Calculated properties

When orthorhombic VIr₂Al₈ (Immm, No. 71) is calculated with MACE-MPA-0 (machine-learned potential), the bulk modulus B is 151 GPa.

When monoclinic HfScAl₃ (C2, No. 5) is calculated with PET-OMat-S (machine-learned potential), the bulk modulus B is 93 GPa.